Simulation summary

YHfZr2 (P3m1) / DFT (LDA) / DOS near E<sub>F</sub> (about ±0.4 eV): 1.157 states/eV per atom
Y<sub>2</sub>In<sub>3</sub>GaP<sub>6</sub> (Pmm2), pressure: 4 GPa / DFT (LDA) / DOS near E<sub>F</sub> (about ±0.4 eV): 0.335 states/eV per atom
Cd<sub>2</sub>Mn<sub>2</sub>O<sub>7</sub> (Fd-3m) / DFT-r2SCAN / DOS near E<sub>F</sub> (about ±0.4 eV): 0.422 states/eV per atom / spin polarization near the Fermi level: 96.89 % / maximum local spin moment: 2.587 Bohr magnetons
Hf<sub>5</sub>NbN<sub>6</sub> (C2/m), -1% [100] uniaxial strain / DFT-PBEsol / DOS near E<sub>F</sub> (about ±0.4 eV): 0.313 states/eV per atom / strain energy: 1.522 meV atom⁻¹ / uniaxial stress (+ tensile, − compressive): -4.399 GPa
Al<sub>3</sub>B<sub>3</sub>N<sub>5</sub>As (Amm2) / r2SCAN+D3(BJ) (remark: doubtful) / DOS near E<sub>F</sub> (about ±0.4 eV): 0.149 states/eV per atom
ZrTi<sub>5</sub>N<sub>6</sub> (C2/m), +1% [100] uniaxial strain / DFT (LDA) / DOS near E<sub>F</sub> (about ±0.4 eV): 0.412 states/eV per atom
Zr<sub>4</sub>Co<sub>7</sub>Ge<sub>6</sub> (Im-3m), (001)-plane biaxial strain: +1.6%, cell clamped out of plane / DFT (LDA) / DOS near E<sub>F</sub> (about ±0.4 eV): 0.542 states/eV per atom
TiVO<sub>4</sub> (I4<sub>1</sub>md) / DFT-PBEsol / DOS near E<sub>F</sub> (about ±0.4 eV): 0.338 states/eV per atom / spin polarization near the Fermi level: 79.49 % / maximum local spin moment: 0.944 Bohr magnetons